First-principles data

## fcc argon, +0.8% biaxial strain in the (111) plane
DFT (LDA) results
m<sub>e</sub>*: 0.50 m_e
observed: unstrained Ar (solid, Fm-3m): electron mass 0.45 m_e (from Wannier series of methyl iodide impurity, impurity absorption spectra)

## Ba<sub>6</sub>MgPbO<sub>2</sub> (space group Fm-3m), +2% biaxial strain in the (001) plane, other dimensions held
MS0 results
density of states N(E) averaged over approximately E<sub>F</sub> ± 0.2 eV: 0.896 states/eV per atom

## Ta2VO6 (space group P42/mnm)
WC results
remark: not the ground state
max. atomic spin moment m<sub>s</sub>: 1.940 Bohr magnetons

## VFePd4 (space group Cmmm)
DFT (LDA) results
remark: doubtful
net magnetic moment μ: 0.00 Bohr magnetons per atom

## FeCo<sub>5</sub>Li<sub>2</sub> (space group I4/mmm)
PBEsol+DMFT results
maximum PM-phase persistent d-shell moment: 2.042 Bohr magnetons
max. d-shell μ<sub>inst</sub>: 2.462 Bohr magnetons

## magnesium metagermanate ilmenite, -0.5% uniaxial strain along [1-100]
hybrid DFT (HSE06) results
mean ε<sub>trans</sub>: 0.135 %

## HfTiMoPd (space group P4mm), +1.2% biaxial strain in the (001) plane
DFT-PBEsol results
density of states N(E) averaged over approximately E<sub>F</sub> ± 0.2 eV: 0.669 states/eV per atom
mean Fermi velocity ⟨v<sub>F</sub>⟩: 3.681 10⁵ m/s
total energy per atom referenced to zero strain: 4.263 meV atom⁻¹
average in-plane normal stress (+ tensile, − compressive): 3.612 GPa

## Au<sub>6</sub>InGe (space group I4/mmm)
BEEF-vdW results
computed E<sub>g</sub>: 0.00 eV

## Sr<sub>2</sub>Cu<sub>3</sub>O<sub>5</sub> (space group Cmmm)
PBEsol+DMFT results
maximum PM-phase persistent d-shell moment: 0.348 Bohr magnetons
max. d-shell μ<sub>inst</sub>: 0.908 Bohr magnetons
quasiparticle mass enhancement: 3.160

## ZrCoNi<sub>2</sub>Al<sub>4</sub> (space group P4/mmm)
PET-OMat-S (machine-learned potential) results
E<sub>f</sub>: -0.49 eV/atom

## Fe<sub>3</sub>AlInSi<sub>3</sub> (space group P-1), +2% biaxial strain in the (001) plane, other dimensions held
DFT-PBEsol results
remark: doubtful: two programs disagree under PBEsol
total energy per atom referenced to zero strain: 12.14 meV atom⁻¹

## C<sub>6</sub>H<sub>5</sub>BrN<sub>2</sub> (space group P-1)
HISS results
remark: doubtful
hole effective mass (harmonic mean over directions): 3.734 m_e

## YScGe<sub>2</sub>O<sub>7</sub> (space group C2)
hybrid DFT (HSE06) results
remark: doubtful: it includes the strain energy of another functional's geometry
E<sub>f</sub>: -2.76 eV/atom

## MnAu<sub>2</sub>Ga (space group Fm-3m)
rSCAN results
remark: doubtful: it includes the strain energy of another functional's geometry
E<sub>f</sub>: -0.23 eV/atom

## TiAl3-type Pd3In (space group I4/mmm), +1.2% shear strain between [100] and [001]
DFT (r2SCAN) results
average distance from each atom to its closest neighbor: 2.779 angstrom
minimum distance from Pd to its nearest neighbors: 2.779 angstrom
longest Pd bond length in the first coordination shell: 2.919 angstrom

## FeC<sub>4</sub>O<sub>4</sub> (space group Ibam)
hybrid DFT (HSE06) results
computed E<sub>g</sub> (direct): 3.103 eV

## cubic potassium niobate, +3% uniaxial strain along [001]
DFT (r2SCAN) results
strong-absorption onset (α = 10 μm⁻¹): 2.730 eV
R at 589 nm: 20.77 %
refractive index at a wavelength of 589 nm: 2.675
extinction coefficient κ (λ = 589 nm): 0.000
refractive index at a wavelength of 193 nm: 1.441
observed: unstrained KNbO3 (Amm2): refractive index 2.33 (at 633 nm)

## V<sub>2</sub>Se<sub>3</sub> (space group C2/m), -0.8% uniaxial strain along [010]
rVV10 results
remark: doubtful: the average over energy may be far from the value at the Fermi level itself, and can even change the other way
density of states N(E) averaged over approximately E<sub>F</sub> ± 0.2 eV: 0.469 states/eV per atom

## ytterbium niobate (YbNbO<sub>4</sub>) (space group I4<sub>1</sub>/amd)
PET-OMat-S (machine-learned potential) results
remark: without LO-TO splitting
highest-frequency Γ mode without LO–TO splitting: 889 1/cm

## Zr<sub>2</sub>Pt<sub>2</sub>GaBi (space group I-42d), +2% biaxial strain in the (110) plane
DFT (r2SCAN) results
m<sub>e</sub>*: 0.82 m_e

## Co<sub>2</sub>Cu<sub>7</sub> (space group P-31m)
DFT (r2SCAN) results
computed E<sub>g</sub>: 0.00 eV

## AgCd2AlS4 (space group I-42m)
hybrid DFT (HSE06) results
lattice parameter a: 8.241 angstrom
b-axis length: 8.241 angstrom
lattice parameter c: 11.03 angstrom
crystallographic density D<sub>x</sub>: 4.326 g/cc
average distance from each atom to its closest neighbor: 2.372 angstrom

## Hf<sub>2</sub>Sn<sub>3</sub>S<sub>2</sub>Se<sub>8</sub> (space group P3m1), +4.5% biaxial strain in the (0001) plane, other dimensions held
DFT (LDA) results
computed E<sub>g</sub> (direct): 0.740 eV

## CaYCu<sub>2</sub>Sn<sub>2</sub> (space group P-3m1)
DFT-PBEsol results
density of states N(E) averaged over approximately E<sub>F</sub> ± 0.2 eV: 0.436 states/eV per atom
G<sub>H</sub>: 39.44 GPa
Hill-averaged Young's modulus: 97.44 GPa
elastic constant C<sub>11</sub>: 147.4 GPa
elastic constant C<sub>12</sub>: 35.36 GPa
elastic constant C<sub>13</sub>: 38.57 GPa